Relaxed structures from a DFT study of interstitial Hf at the 30° Shockley partial in Si (Fd-3m)

They can include metastable forms and reference structures, such as a clean host or a free molecule. Learned potentials proposed many of the starting structures, and made any amorphous part.

The defect in the perfect supercell (HfSi576, charge +1, net moment 3 μB), relaxed in r2SCAN:
577
Lattice="20.0042 -18.8602 0 20.0042 18.8602 0 0 0 15.3993" pbc="T T T"
Si 20.004 -16.5 0
Si 22.227 -15.717 0.001
Si 15.558 -13.357 0
Si 22.224 -13.36 0
Si 17.781 -12.573 0
Si 24.447 -12.575 0.002
Si 11.114 -10.215 0
Si 17.779 -10.216 0
Si 24.432 -10.218 0.005
Si 13.336 -9.43 0
Si 20.001 -9.43 0
Si 26.65 -9.42 0.026
Si 13.336 -7.073 0
Si 20.001 -7.073 0
Si 26.658 -7.064 0.004
Si 8.892 -6.287 0
Si 15.558 -6.288 0
Si 22.222 -6.286 0
Si 28.878 -6.274 0.022
Si 8.891 -3.93 0
Si 15.559 -3.931 0
Si 22.224 -3.928 0
Si 28.882 -3.918 0.004
Si 35.574 -3.918 0.007
Si 4.447 -3.144 0
Si 11.114 -3.146 0
Si 17.781 -3.146 0
Si 24.445 -3.141 0.001
Si 31.1 -3.124 0.027
Si 4.444 -0.787 0
Si 11.114 -0.789 0
Si 17.783 -0.789 0
Si 24.448 -0.784 0
Si 31.114 -0.767 0.005
Si 37.79 -0.779 0.001
Si 0.004 0.003 0
Si 6.667 -0.005 0
Si 13.337 -0.006 0
Si 20.004 -0.002 0
Si 26.669 0.004 0
Si 33.342 0.005 0.002
Si 6.663 2.351 0.001
Si 13.338 2.351 0.001
Si 20.006 2.356 0
Si 26.672 2.361 0
Si 33.34 2.362 0
Si 8.887 3.131 0.001
Si 15.562 3.13 0.001
Si 22.228 3.143 0
Si 28.893 3.147 0
Si 35.563 3.146 0
Si 8.885 5.487 0.007
Si 15.57 5.486 0
Si 22.23 5.5 0
Si 28.895 5.504 0
Si 11.112 6.255 0
Si 17.788 6.282 -0.001
Si 24.452 6.288 0
Si 31.118 6.288 0
Si 17.799 8.639 -0.001
Si 24.453 8.645 0
Si 20.018 9.432 0.001
Si 26.675 9.432 0
Si 20.011 11.789 0.001
Si 26.674 11.789 0
Si 15.589 12.587 0
Si 22.232 12.575 0
Si 22.229 14.932 0
Si 17.792 15.725 0.001
Si 11.082 8.597 0.054
Si 13.409 9.38 0.127
Si 13.37 11.834 0.053
Si 18.892 -15.716 1.925
Si 18.89 -13.359 1.925
Si 25.557 -13.362 1.927
Si 14.447 -12.572 1.925
Si 21.113 -12.574 1.925
Si 14.446 -10.215 1.925
Si 21.107 -10.217 1.926
Si 27.773 -10.221 1.935
Si 10.003 -9.429 1.925
Si 16.668 -9.43 1.924
Si 23.327 -9.429 1.93
Si 29.989 -9.421 1.946
Si 10.003 -7.072 1.924
Si 16.669 -7.074 1.924
Si 23.33 -7.072 1.927
Si 30 -7.068 1.932
Si 12.225 -6.287 1.925
Si 18.891 -6.288 1.925
Si 25.55 -6.282 1.931
Si 32.215 -6.273 1.945
Si 5.558 -3.929 1.925
Si 12.225 -3.931 1.925
Si 18.892 -3.931 1.925
Si 25.555 -3.925 1.927
Si 32.23 -3.917 1.936
Si 7.781 -3.145 1.925
Si 14.448 -3.146 1.925
Si 21.113 -3.143 1.925
Si 27.776 -3.134 1.931
Si 34.454 -3.138 1.928
Si 1.113 -0.784 1.925
Si 7.779 -0.788 1.925
Si 14.448 -0.79 1.925
Si 21.115 -0.786 1.925
Si 27.78 -0.778 1.927
Si 34.453 -0.781 1.927
Si 3.336 0 1.925
Si 10.002 -0.006 1.925
Si 16.672 -0.006 1.926
Si 23.337 0.001 1.925
Si 30.001 0.011 1.93
Si 36.676 0.003 1.926
Si 3.332 2.357 1.925
Si 10.001 2.351 1.926
Si 16.674 2.35 1.926
Si 23.339 2.358 1.924
Si 30.005 2.366 1.926
Si 36.673 2.36 1.925
Si 5.555 3.141 1.926
Si 12.225 3.13 1.927
Si 18.895 3.14 1.925
Si 25.561 3.146 1.925
Si 32.228 3.147 1.925
Si 12.221 5.486 1.931
Si 18.898 5.498 1.925
Si 25.562 5.503 1.925
Si 32.229 5.504 1.925
Si 14.45 6.249 1.927
Si 7.776 6.283 1.928
Si 21.119 6.286 1.925
Si 27.784 6.289 1.925
Si 21.124 8.643 1.926
Si 27.786 8.646 1.924
Si 16.707 9.44 1.927
Si 23.345 9.432 1.926
Si 16.683 11.797 1.931
Si 23.342 11.789 1.925
Si 18.906 12.578 1.927
Si 25.564 12.574 1.925
Si 18.899 14.935 1.927
Si 21.121 15.719 1.925
Si 14.506 8.603 2.015
Si 20.003 -16.502 3.85
Si 22.226 -15.717 3.85
Si 15.557 -13.358 3.85
Si 22.223 -13.361 3.85
Si 17.78 -12.573 3.85
Si 11.114 -10.215 3.85
Si 13.336 -9.43 3.849
Si 13.336 -7.073 3.849
Si 8.893 -6.287 3.85
Si 15.558 -6.288 3.849
Si 8.892 -3.93 3.85
Si 15.559 -3.932 3.849
Si 11.114 -3.146 3.85
Si 17.781 -3.147 3.85
Si 4.446 -0.786 3.85
Si 17.783 -0.791 3.85
Si 24.448 -0.783 3.85
Si 0.001 0.001 3.85
Si 6.669 -0.002 3.85
Si 20.004 -0.001 3.85
Si 20.007 2.356 3.849
Si 33.34 2.361 3.85
Si 22.228 3.143 3.849
Si 35.562 3.146 3.85
Si 22.23 5.5 3.849
Si 17.787 6.284 3.849
Si 24.452 6.288 3.85
Si 31.117 6.289 3.85
Si 24.455 8.645 3.85
Si 26.676 9.432 3.85
Si 26.675 11.788 3.849
Si 17.785 15.72 3.85
Si 24.446 -12.575 3.851
Si 17.777 -10.216 3.85
Si 24.44 -10.217 3.852
Si 19.998 -9.43 3.851
Si 26.66 -9.429 3.855
Si 20 -7.074 3.85
Si 26.666 -7.071 3.851
Si 22.22 -6.286 3.852
Si 28.888 -6.282 3.853
Si 22.223 -3.928 3.85
Si 28.892 -3.924 3.851
Si 35.566 -3.924 3.852
Si 4.449 -3.143 3.85
Si 24.445 -3.14 3.851
Si 31.112 -3.132 3.855
Si 11.114 -0.789 3.85
Si 31.116 -0.776 3.852
Si 37.787 -0.783 3.85
Si 13.337 -0.007 3.851
Si 26.669 0.006 3.851
Si 33.34 0.004 3.851
Si 13.338 2.35 3.852
Si 6.667 2.355 3.85
Si 26.671 2.362 3.85
Si 8.89 3.139 3.85
Si 15.562 3.131 3.852
Si 28.893 3.149 3.851
Si 8.887 5.496 3.852
Si 15.567 5.487 3.858
Si 28.894 5.505 3.85
Si 11.109 6.282 3.851
Si 11.106 8.638 3.856
Si 17.797 8.642 3.858
Si 13.321 9.441 3.87
Si 20.017 9.432 3.852
Si 13.339 11.797 3.856
Si 20.013 11.789 3.852
Si 15.562 12.58 3.851
Si 22.234 12.575 3.851
Si 22.23 14.932 3.85
Si 18.892 -15.716 5.774
Si 18.89 -13.359 5.774
Si 25.557 -13.362 5.774
Si 14.447 -12.572 5.775
Si 21.113 -12.574 5.774
Si 14.445 -10.215 5.775
Si 21.109 -10.217 5.775
Si 27.777 -10.218 5.774
Si 10.004 -9.429 5.775
Si 16.667 -9.43 5.775
Si 23.329 -9.429 5.774
Si 29.998 -9.428 5.774
Si 10.003 -7.073 5.775
Si 16.667 -7.073 5.775
Si 23.333 -7.072 5.774
Si 30.003 -7.071 5.774
Si 12.225 -6.288 5.775
Si 18.889 -6.288 5.775
Si 25.555 -6.284 5.774
Si 32.224 -6.279 5.774
Si 5.559 -3.929 5.775
Si 12.226 -3.931 5.775
Si 18.891 -3.931 5.775
Si 25.557 -3.927 5.774
Si 32.228 -3.921 5.774
Si 7.782 -3.144 5.775
Si 14.448 -3.148 5.775
Si 21.113 -3.143 5.774
Si 27.779 -3.138 5.774
Si 34.452 -3.138 5.774
Si 1.112 -0.785 5.774
Si 7.78 -0.787 5.774
Si 14.45 -0.792 5.774
Si 21.115 -0.786 5.774
Si 27.781 -0.781 5.774
Si 34.452 -0.781 5.774
Si 3.335 0 5.774
Si 10.003 -0.003 5.774
Si 16.672 -0.008 5.775
Si 23.336 0.002 5.774
Si 30.002 0.008 5.775
Si 36.675 0.003 5.774
Si 16.676 2.348 5.774
Si 3.333 2.357 5.774
Si 10.002 2.354 5.774
Si 23.339 2.359 5.774
Si 30.004 2.364 5.775
Si 36.673 2.36 5.774
Si 5.555 3.141 5.774
Si 12.225 3.137 5.774
Si 18.896 3.14 5.774
Si 25.56 3.147 5.775
Si 32.228 3.146 5.775
Si 12.224 5.495 5.774
Si 18.898 5.498 5.774
Si 25.562 5.503 5.775
Si 32.228 5.503 5.775
Si 7.775 6.285 5.774
Si 14.445 6.281 5.774
Si 21.12 6.286 5.774
Si 27.784 6.29 5.775
Si 14.454 8.64 5.774
Si 21.127 8.643 5.774
Si 27.786 8.647 5.775
Si 16.675 9.435 5.774
Si 23.347 9.432 5.775
Si 16.675 11.792 5.774
Si 23.345 11.789 5.774
Si 18.898 12.577 5.774
Si 25.566 12.575 5.775
Si 18.896 14.934 5.774
Si 21.119 15.718 5.774
Si 20.003 -16.502 7.699
Si 22.226 -15.718 7.699
Si 15.557 -13.358 7.699
Si 22.223 -13.361 7.699
Si 17.78 -12.573 7.699
Si 24.446 -12.575 7.698
Si 11.114 -10.215 7.7
Si 17.777 -10.216 7.699
Si 24.441 -10.217 7.697
Si 13.336 -9.43 7.7
Si 19.998 -9.43 7.699
Si 26.661 -9.428 7.694
Si 13.336 -7.073 7.7
Si 19.999 -7.074 7.699
Si 26.666 -7.071 7.698
Si 8.893 -6.287 7.7
Si 15.558 -6.288 7.7
Si 22.22 -6.286 7.698
Si 28.887 -6.281 7.694
Si 8.892 -3.93 7.7
Si 15.559 -3.932 7.7
Si 22.223 -3.929 7.699
Si 28.891 -3.924 7.698
Si 35.566 -3.924 7.697
Si 4.448 -3.143 7.699
Si 11.114 -3.146 7.699
Si 17.781 -3.147 7.7
Si 24.445 -3.14 7.698
Si 31.112 -3.133 7.694
Si 4.446 -0.786 7.699
Si 11.114 -0.789 7.699
Si 17.783 -0.791 7.7
Si 24.448 -0.783 7.699
Si 31.116 -0.777 7.697
Si 37.787 -0.783 7.699
Si 0.001 0.001 7.699
Si 6.669 -0.002 7.699
Si 13.338 -0.007 7.698
Si 20.004 -0.001 7.7
Si 26.669 0.006 7.698
Si 33.34 0.005 7.698
Si 13.338 2.35 7.697
Si 6.667 2.355 7.699
Si 20.007 2.356 7.7
Si 26.671 2.362 7.699
Si 33.34 2.361 7.699
Si 8.89 3.139 7.699
Si 15.562 3.131 7.697
Si 22.228 3.143 7.7
Si 28.893 3.15 7.699
Si 35.562 3.146 7.699
Si 8.887 5.496 7.697
Si 15.567 5.488 7.691
Si 22.23 5.5 7.7
Si 28.894 5.506 7.699
Si 11.109 6.282 7.697
Si 17.786 6.284 7.699
Si 24.452 6.288 7.7
Si 31.117 6.289 7.7
Si 11.106 8.639 7.692
Si 17.797 8.642 7.69
Si 24.455 8.645 7.7
Si 13.321 9.441 7.677
Si 20.017 9.432 7.697
Si 26.676 9.432 7.7
Si 13.339 11.797 7.692
Si 20.013 11.789 7.697
Si 26.675 11.789 7.7
Si 15.562 12.58 7.697
Si 22.234 12.575 7.698
Si 22.23 14.932 7.699
Si 17.785 15.72 7.699
Si 14.506 8.604 9.533
Si 18.892 -15.716 9.624
Si 18.89 -13.359 9.624
Si 25.557 -13.362 9.622
Si 14.447 -12.572 9.624
Si 21.113 -12.574 9.624
Si 14.446 -10.215 9.625
Si 21.107 -10.217 9.623
Si 27.773 -10.221 9.613
Si 10.003 -9.429 9.625
Si 16.668 -9.43 9.625
Si 23.327 -9.429 9.619
Si 29.99 -9.421 9.603
Si 10.003 -7.072 9.625
Si 16.669 -7.074 9.625
Si 23.33 -7.072 9.622
Si 30 -7.068 9.616
Si 12.225 -6.287 9.625
Si 18.891 -6.288 9.625
Si 25.549 -6.282 9.618
Si 32.215 -6.273 9.602
Si 5.558 -3.929 9.624
Si 12.225 -3.931 9.625
Si 18.892 -3.931 9.625
Si 25.555 -3.925 9.622
Si 32.23 -3.917 9.613
Si 7.781 -3.145 9.624
Si 14.448 -3.146 9.624
Si 21.113 -3.143 9.624
Si 27.776 -3.134 9.618
Si 34.454 -3.138 9.62
Si 1.113 -0.784 9.624
Si 7.779 -0.788 9.624
Si 14.448 -0.789 9.624
Si 21.115 -0.786 9.624
Si 27.78 -0.778 9.622
Si 34.453 -0.781 9.622
Si 3.335 0 9.624
Si 10.002 -0.005 9.624
Si 16.672 -0.006 9.623
Si 23.337 0.001 9.624
Si 30.001 0.011 9.619
Si 36.676 0.003 9.623
Si 3.332 2.357 9.624
Si 10.001 2.351 9.622
Si 16.674 2.35 9.622
Si 23.339 2.358 9.624
Si 30.004 2.366 9.623
Si 36.673 2.36 9.624
Si 5.555 3.141 9.623
Si 12.226 3.13 9.621
Si 18.895 3.14 9.624
Si 25.561 3.146 9.624
Si 32.228 3.147 9.624
Si 12.222 5.486 9.617
Si 18.898 5.498 9.624
Si 25.562 5.503 9.625
Si 32.229 5.504 9.624
Si 14.45 6.25 9.622
Si 7.776 6.283 9.62
Si 21.119 6.286 9.624
Si 27.784 6.29 9.625
Si 21.124 8.643 9.622
Si 27.786 8.646 9.625
Si 16.707 9.44 9.621
Si 23.345 9.432 9.623
Si 16.683 11.796 9.617
Si 23.342 11.789 9.624
Si 18.906 12.578 9.621
Si 25.564 12.574 9.624
Si 18.899 14.935 9.622
Si 21.121 15.719 9.624
Si 13.409 9.377 11.422
Si 20.004 -16.5 11.549
Si 22.227 -15.717 11.549
Si 15.558 -13.357 11.549
Si 22.224 -13.36 11.549
Si 17.781 -12.573 11.549
Si 24.447 -12.575 11.546
Si 11.114 -10.215 11.55
Si 17.779 -10.216 11.549
Si 24.432 -10.218 11.544
Si 13.336 -9.43 11.55
Si 20.001 -9.43 11.549
Si 26.649 -9.419 11.522
Si 13.336 -7.073 11.55
Si 20.001 -7.074 11.549
Si 26.658 -7.064 11.544
Si 8.892 -6.287 11.549
Si 15.558 -6.288 11.549
Si 22.222 -6.286 11.549
Si 28.878 -6.274 11.526
Si 8.891 -3.93 11.549
Si 15.559 -3.931 11.549
Si 22.224 -3.928 11.549
Si 28.882 -3.918 11.544
Si 35.574 -3.918 11.542
Si 4.447 -3.144 11.549
Si 11.114 -3.146 11.549
Si 17.781 -3.146 11.549
Si 24.445 -3.141 11.548
Si 31.1 -3.124 11.522
Si 4.444 -0.788 11.549
Si 11.114 -0.789 11.549
Si 17.783 -0.789 11.549
Si 24.448 -0.784 11.549
Si 31.114 -0.768 11.544
Si 37.79 -0.779 11.548
Si 0.004 0.003 11.549
Si 6.667 -0.005 11.549
Si 13.337 -0.005 11.549
Si 20.004 -0.002 11.549
Si 26.669 0.004 11.549
Si 33.341 0.005 11.546
Si 6.663 2.351 11.548
Si 13.338 2.351 11.548
Si 20.006 2.356 11.549
Si 26.672 2.361 11.549
Si 33.34 2.362 11.549
Si 8.887 3.131 11.548
Si 15.562 3.131 11.547
Si 22.228 3.143 11.549
Si 28.894 3.147 11.549
Si 35.563 3.146 11.549
Si 8.884 5.487 11.542
Si 15.57 5.486 11.549
Si 22.23 5.5 11.549
Si 28.895 5.504 11.55
Si 11.112 6.254 11.548
Si 17.788 6.283 11.55
Si 24.452 6.288 11.549
Si 31.118 6.289 11.549
Si 11.082 8.597 11.494
Si 17.799 8.639 11.549
Si 24.453 8.645 11.549
Si 20.018 9.431 11.547
Si 26.675 9.432 11.549
Si 13.37 11.835 11.495
Si 20.011 11.788 11.548
Si 26.674 11.789 11.549
Si 15.588 12.586 11.548
Si 22.232 12.575 11.549
Si 22.229 14.932 11.549
Si 17.792 15.725 11.548
Si 18.895 -15.714 13.474
Si 18.892 -13.357 13.474
Si 25.547 -13.371 13.474
Si 14.447 -12.572 13.474
Si 21.115 -12.573 13.474
Si 27.671 -10.256 13.474
Si 14.446 -10.215 13.474
Si 21.111 -10.216 13.474
Si 29.858 -9.482 13.474
Si 10.003 -9.429 13.474
Si 16.669 -9.43 13.474
Si 23.333 -9.427 13.474
Si 10.002 -7.072 13.474
Si 16.669 -7.074 13.474
Si 23.333 -7.071 13.474
Si 29.941 -7.026 13.473
Si 12.225 -6.287 13.474
Si 18.89 -6.288 13.474
Si 25.554 -6.281 13.474
Si 32.229 -6.128 13.472
Si 5.558 -3.929 13.474
Si 12.225 -3.93 13.474
Si 18.892 -3.931 13.474
Si 25.555 -3.925 13.474
Si 32.228 -3.809 13.475
Si 7.78 -3.145 13.474
Si 14.448 -3.146 13.474
Si 21.113 -3.143 13.474
Si 27.776 -3.138 13.474
Si 34.484 -3.125 13.474
Si 1.112 -0.785 13.474
Si 7.779 -0.788 13.474
Si 14.448 -0.789 13.474
Si 21.115 -0.786 13.474
Si 27.78 -0.781 13.474
Si 34.458 -0.768 13.474
Si 3.334 -0.002 13.474
Si 10.002 -0.005 13.474
Si 16.671 -0.006 13.474
Si 23.337 0.001 13.474
Si 30.002 0.005 13.474
Si 36.682 0.009 13.474
Si 3.329 2.354 13.474
Si 10 2.352 13.474
Si 16.674 2.35 13.474
Si 23.339 2.358 13.474
Si 30.005 2.363 13.474
Si 36.676 2.365 13.474
Si 5.552 3.134 13.474
Si 12.225 3.132 13.474
Si 18.895 3.14 13.474
Si 25.56 3.146 13.474
Si 32.228 3.146 13.474
Si 12.225 5.487 13.474
Si 18.899 5.497 13.474
Si 25.562 5.503 13.474
Si 32.229 5.503 13.474
Si 7.773 6.251 13.474
Si 14.45 6.256 13.474
Si 21.12 6.286 13.474
Si 27.784 6.29 13.474
Si 14.512 8.599 13.474
Si 21.124 8.644 13.474
Si 27.785 8.646 13.474
Si 16.7 9.439 13.474
Si 23.344 9.432 13.474
Hf 12.224 10.217 13.473
Si 16.684 11.792 13.474
Si 23.341 11.788 13.474
Si 18.904 12.577 13.474
Si 25.563 12.574 13.474
Si 18.897 14.934 13.474
Si 21.119 15.718 13.474
